Calculated properties

CoPd2PtTe6 (R-3, No. 148), at 2 GPa / HSE06 / calculated band gap 0.00 eV
Mg4SSe2Te (C2, No. 5) / GW (G0W0@HSE06) / calculated band gap 3.89 eV